Pt growth on Pt(111) by thermal ALD with sequential exposures to Pt(CH3)2(1,5-COD) and NH3, doses: 10 Pa for 2 s then 100 Pa for 10 s, with 5 s purges, cod: 1,5-cyclooctadiene / a mean-field microkinetic model on RPBE//rev-vdW-DF2 (worse than guessing on published processes) (remark: this model missed its lab check; the precursor already loosens a ligand as it lands; the model has no sink for the precursor's carbon, so any that stays limits growth; no growth of Pt; that may be false, as this functional puts deposition too far uphill) / net Pt growth per cycle (100 °C) 0.00 atoms/nm² / net Pt growth per cycle (200 °C) 0.00 atoms/nm² / net Pt growth per cycle (300 °C) 0.00 atoms/nm² / net Pt growth per cycle (400 °C) 0.00 atoms/nm²
thermal ALD of PtSi on Si-terminated PtSi(011) (axes b < a < c) from Pt(MeCp)(CH3)3, then SiH3Cl, doses: 10 Pa for 2 s then 100 Pa for 10 s, with 5 s purges / a mean-field microkinetic model on optB88-vdW//rev-vdW-DF2 (worse than guessing on published processes) (remark: this model missed its lab check; growth from the precursor alone may be false; the model has no sink for the precursor's carbon, so any that stays limits growth; saturation is unsure, as dense layers rebuild the surface; no growth of PtSi; that may be false, as this functional puts deposition too far uphill) / net Pt growth per cycle (100 °C) 0.00 atoms/nm² / net Si growth per cycle (100 °C) 0.00 atoms/nm²